compound	symmetry	method	volume per atom [Å3/atom]
hexagonal ReS4W	P-6m2, #187	rev-vdW-DF2	17.8